Task: estimate the PBEsol + Boltzmann transport result for CsCl-type osmium monosilicide (remark: the same calculation in r2SCAN missed its lab check).
Answer: phonon-limited resistivity at 295 K 4.23 μΩ cm, phonon-limited resistivity at 373 K 5.46 μΩ cm and phonon-limited resistivity at 673 K 10.1 μΩ cm